Simulation summary

Q: What does DFT (PBE) give for GeTiCSn (space group P3m1)?
A: The density of states within about 0.2 eV of the Fermi level is 0.713 states/eV per atom.

Task: estimate the DFT (PBE) result for PtCoNiSi6 (space group P3m1).
Answer: density of states within about 0.2 eV of the Fermi level 0.194 states/eV per atom

Task: estimate the DFT-LDA result for AlPb$_2$ (space group I4/mmm) (with the lattice vectors of Sn$_2$Al).
Answer: density of states within about 0.2 eV of the Fermi level 0.544 states/eV per atom

Task: estimate the RPBE result for hexagonal ZrP (space group P6$_3$/mmc) (remark: doubtful: the average over energy may be far from the value at the Fermi level itself, and can even change the other way).
Answer: density of states within about 0.2 eV of the Fermi level 0.303 states/eV per atom

Q: What does DFT (PBE) give for NiPtPd$_2$Ge$_2$ (space group P$\bar{6}$m2)?
A: The density of states within about 0.2 eV of the Fermi level is 0.514 states/eV per atom.

Q: What does DFT-LDA give for GeNb$_3$C$_3$Sn (space group Pmm2) (with the lattice vectors of GePb$_3$C$_3$Sn)?
A: The density of states within about 0.2 eV of the Fermi level is 0.528 states/eV per atom.

Q: What does DFT (PBEsol) give for Sn$_4$Ge$_3$Si$_3$ (space group R3m)?
A: The density of states within about 0.2 eV of the Fermi level is 0.122 states/eV per atom.

Q: What does DFT (PBE) give for NbTaN$_2$ (space group P$\bar{6}$m2) (remark: doubtful)?
A: The density of states within about 0.2 eV of the Fermi level is 0.067 states/eV per atom.

Q: What does DFT (PBE) give for fcc Pt (4 GPa)?
A: The density of states within about 0.2 eV of the Fermi level is 1.796 states/eV per atom and the mean Fermi velocity is 4.258 10⁵ m/s.

Q: What does SCAN give for RuPtNiAl3 (space group P4mm)?
A: The density of states within about 0.2 eV of the Fermi level is 0.268 states/eV per atom.

Task: estimate the DFT (PBE) result for Bi$_2$Sn$_6$AuNi (space group C2) (-2.25% (010) biaxial strain, out-of-plane dimension fixed).
Answer: density of states within about 0.2 eV of the Fermi level 0.432 states/eV per atom

Task: estimate the DFT (PBEsol) result for a sheet of FeScO2Cl2 (remark: not the ground state; doubtful).
Answer: density of states within about 0.2 eV of the Fermi level 0.343 states/eV per atom and spin polarisation near the Fermi level -35.14 %

Task: estimate the DFT-LDA result for NbMoSSe3 (space group P3m1) (-0.5% biaxial strain in the (0001) plane).
Answer: density of states within about 0.2 eV of the Fermi level 0.449 states/eV per atom

Task: estimate the DFT (PBEsol) result for ZrNiAl (space group P-62m).
Answer: density of states within about 0.2 eV of the Fermi level 0.534 states/eV per atom

Q: What does DFT (PBE) give for Ni$_3$Pd$_3$PtFe (space group P$\bar{4}$m2) ([001], [100] shear strain component = +2.25%)?
A: The density of states within about 0.2 eV of the Fermi level is 1.253 states/eV per atom, the spin polarisation near the Fermi level is -68.07 %, the largest spin moment on one atom is 3.149 μB, the energy relative to the unstrained cell is 1.809 meV/atom and the shear stress is 1.930 GPa.

Q: What does DFT (PBE) give for B2 ErZn (space group Pm-3m) (+2% uniaxial strain along [110], other dimensions held)?
A: The density of states within about 0.2 eV of the Fermi level is 8.027 states/eV per atom, the mean Fermi velocity is 0.468 10⁵ m/s, the spin polarisation near the Fermi level is -92.19 % and the largest spin moment on one atom is 2.401 μB.